Calculated properties

Cu2ZnIn2Se5 [Cm] was studied in DFT-HSE06, where its calculated band-gap energy equals 0.8 eV. Ag2SrBaO8 [P1] was studied in DFT-r2SCAN, where its formation energy equals -1.1 eV per atom. Within LAK, Ir7Ge [Fm-3m] is found to have a mean density of states in a window of roughly ±0.2 eV centred on E_F of 0.636 states/eV per atom. GaCrF6 [R-3] was studied in mBJ, where its highest spin magnetic moment among all atomic sites equals 2.754 Bohr magnetons. Within DFT-PBEsol, NiPdCo [Imm2] (+1.6% biaxial strain in the (001) plane) is found to have a cell volume per atom of 12 Å3/atom. Within SevenNet-l3i5+D3(BJ) (machine-learned potential), Ti2LaKO6 [C2/m] is found to have a cell volume per atom of 17 Å3/atom. Within DFT-HSE06, Ag4C4N4Te3S [Pm] (+4.5% biaxial strain in the (001) plane, other dimensions held) is found to have a strong-absorption edge at α = 10 × 10⁴ cm⁻¹ of 3.343 eV, a reflectance at 589 nm of 13.35 %, a refractive index at 589 nm of 2.151, a refractive index at 193 nm of 1.510 and an extinction coefficient at 193 nm of 1.278. PS [C2/m] was studied in r²SCAN+D3(BJ), where its calculated band-gap energy equals 0.9 eV. Within DFT (LDA), ZrSeTe [C2] is found to have a calculated band-gap energy of 0.0 eV. Within MACE-MPA-0 (machine-learned potential), TaLaN2O [P21/c] is found to have a G_VRH of 99.41 GPa, a Hill-averaged Young's modulus of 253.4 GPa, a Hill-averaged Poisson ratio of 0.275, a v_L (polycrystal) of 5.978 km s⁻¹, a polycrystalline transverse sound velocity of 3.331 km s⁻¹ and a Debye temperature Θ_D from the average sound velocity of 463.9 K. Ga3Al3Zn2Fe [P-62m] was studied in MS-B86bl, where its mean density of states in a window of roughly ±0.2 eV centred on E_F equals 0.448 states/eV per atom. Within DFT-r2SCAN, Na3LaTe3 [R-3] is found to have a formation energy of -1.4 eV per atom. Sr3TiFe2O9 [P4/mmm] was studied in TASK, where its magnetization M equals 0.5 μ_B/atom. Within DFT-r2SCAN, RhPdBaGe2 [C2] is found to have a density ρ of 7.423 g/cm³, a nearest-neighbor distance averaged over all atoms of 2.644 Å, a cell parameter a of 5.986 Å, a cell parameter along the b axis of 17.58 Å, a lattice constant c of 6.949 Å and a β angle of the conventional unit cell of 115.5 degrees. Within DFT-HSE06, Sc2Rh4ZnGe [R-3m] is found to have a formation energy of -1.1 eV per atom. VTaSi [P-62m] was studied in DFT-r2SCAN, where its formation energy equals -0.6 eV per atom. In the lab, Sc2O3 (Ia-3) shows a band gap of 6.0 eV (approximate). B-type scandium(III) oxide was studied in N12, where its calculated minimum direct energy gap equals 3.671 eV. PtHf3 [Cmcm] was studied in DFT-PBEsol, where its cell parameter a equals 3.243 Å, its cell parameter along the b axis equals 10.84 Å, its lattice constant c equals 9.124 Å, its density ρ equals 15.13 g/cm³ and its nearest-neighbor distance averaged over all atoms equals 2.714 Å. Within LAK, V2MnPbK2O8 [P-3m1] (remark: doubtful: it includes the strain energy of another functional's geometry) is found to have a formation energy of -2.4 eV per atom. SnZn5Se4Te2 [Pmm2] was studied in DFT-r2SCAN, where its mean density of states in a window of roughly ±0.4 eV centred on E_F equals 0.258 states/eV per atom. Within PET-OMat-S (machine-learned potential), Cu7Ir [P4/mmm] is found to have a formation energy of 0.1 eV per atom. Within optB88-vdW, Fe5Pt4Mn [P4/m] is found to have a magnetization M of 1.8 μ_B/atom. Within DFT-r2SCAN, HgBaNaSb [F-43m] is found to have a Hill-averaged Poisson ratio of 0.331, a v_L (polycrystal) of 2.603 km s⁻¹, a polycrystalline transverse sound velocity of 1.310 km s⁻¹ and a Debye temperature Θ_D from the average sound velocity of 136.8 K. Mn4Pt2ZnCu [C222] was studied in SevenNet-l3i5 (machine-learned potential), where its cell volume per atom equals 14 Å3/atom.